First-principles data

At the r²SCAN on r²SCAN+rVV10 geometries level, one Ar atom in non-crystalline silicon oxycarbide containing 9 atom % C but no H (simulation cell Si₄₂C₁₀O₆₄) (at one cell's bottleneck, in a ring of 7 Si and 7 O atoms, centred 2.26 Å from the nearest atom of the undisturbed glass, closest contact Ar to O 2.60 Å) (remark: not checked against measurements; the glass is a bond-switching model) shows an ETS − E_gas for permeation (TS: highest point of the easiest path through the glass, gas: free-gas reference state) of 1.28 eV and an activation energy for diffusion, from the most stable site to the top of the easiest path through the glass of 1.36 eV.

At the r²SCAN on r²SCAN+rVV10 geometries level, one Ar atom in B- and P-doped silica glass with B:P:Si = 3:2:14 (simulated as Si₂₈B₆P₄O₇₅) (at one cell's bottleneck, in a ring of 7 Si, 1 B and 8 O atoms, centred 1.64 Å from the nearest atom of the undisturbed glass, closest contact Ar to B 2.52 Å) (remark: not checked against measurements; the glass is a bond-switching model) shows an ETS − E_gas for permeation (TS: highest point of the easiest path through the glass, gas: free-gas reference state) of 1.85 eV and an activation energy for diffusion, from the most stable site to the top of the easiest path through the glass of 1.90 eV.

According to PBE0-D3(BJ) on r²SCAN+rVV10 geometries, one N2 molecule in a-SiOCN (11 at.% H, Si₄₀O₄₀N₁₈C₁₀H₁₄ supercell) (at one cell's bottleneck, in a ring of 11 Si, 2 C, 2 N and 7 O atoms, centred 2.24 Å from the nearest atom of the undisturbed glass, closest contact N to H 2.41 Å) (remark: not checked against measurements; the glass is a bond-switching model; for the intact gas, which may also react with the glass) has an ETS − E_gas for permeation (TS: highest point of the easiest path through the glass, gas: free-gas reference state) of 0.18 eV and an activation energy for diffusion, from the most stable site to the top of the easiest path through the glass of 0.48 eV.

According to r²SCAN+rVV10, one H2O molecule in phosphosilicate glass with one P to eight Si (modelled as Si32P4O74) (at one cell's bottleneck, in a ring of 8 Si and 8 O atoms, centred 1.46 Å from the nearest atom of the undisturbed glass, closest contact H to O 1.56 Å) (remark: not checked against measurements; the glass is a bond-switching model; a lower path may be missing) has an ETS − E_gas for permeation (TS: highest point of the easiest path through the glass, gas: free-gas reference state) of 0.14 eV, an activation energy for diffusion, from the most stable site to the top of the easiest path through the glass of 0.77 eV and a zero-point energy (ZPE) correction to the energy barrier for permeation of 0.14 eV.